FePdPtAu5 [Pmm2] by r2SCAN meta-GGA (remark: not the ground state) → calculated band gap 0.00 eV